Computed values

CaTe₂O₅ (space group P2₁/c), substitutional Ni on the Te site (NiTe), Wyck. 4e, frac. coords [0.35, 0.14, 0.49] | r2SCAN with HSE06 band edges | emission bandwidth at room temperature for hole capture by a center of charge -2: 0.63 eV
scheelite-type VYO₄ (space group I4₁/a), substitutional Mo on the vanadium site (Mo(V)) | r2SCAN with HSE06 band edges | emission bandwidth at room temperature for hole capture by a center of charge 0: 0.60 eV